First-principles data

| formula | symmetry | method | volume [Å³/atom] |
|---|---|---|---|
| Ti2TaC2N | I4mm | PBEsol | 10.1 |